Computed values

gaseous CH2FCl⁺ (doublet, cation of: chlorofluoromethane) was studied in ωB97X-D3(BJ), where its Hirshfeld atomic charge of C equals 0.15 e, its per-atom H Hirshfeld charge equals 0.15 e, its Hirshfeld atomic charge of F equals 0.02 e, its Hirshfeld atomic charge of Cl equals 0.52 e, its net Hirshfeld spin population at the C site equals 0.10 and its Hirshfeld spin population ρ$_{spin}$ of each H equals 0.07.

gaseous CFBr2I⁻ (doublet, anion of: dibromofluoroiodomethane) was studied in ωB97X-D3(BJ), where its Hirshfeld atomic charge of C equals -0.06 e, its Hirshfeld atomic charge of F equals -0.10 e, its per-atom Br Hirshfeld charge equals -0.16 e, its Hirshfeld atomic charge of I equals -0.52 e, its net Hirshfeld spin population at the C site equals 0.36 and its net Hirshfeld spin population at the F site equals 0.03.

Within ωB97X-D3(BJ), gaseous CHFCl (name: chlorofluoromethyl radical) is found to have a Hirshfeld atomic charge of C of 0.02 e, a Hirshfeld atomic charge of H of 0.07 e, a Hirshfeld atomic charge of F of -0.07 e, a Hirshfeld atomic charge of Cl of -0.01 e, a net Hirshfeld spin population at the C site of 0.68 and a net Hirshfeld spin population at the H site of 0.05.

Within ωB97X-D3(BJ), gaseous HCOCl⁺ (doublet, cation of: formyl chloride) is found to have a Hirshfeld atomic charge of C of 0.29 e, a Hirshfeld atomic charge of O of 0.18 e, a Hirshfeld atomic charge of H of 0.19 e, a Hirshfeld atomic charge of Cl of 0.34 e, a net Hirshfeld spin population at the C site of 0.04 and a net Hirshfeld spin population at the O site of 0.81.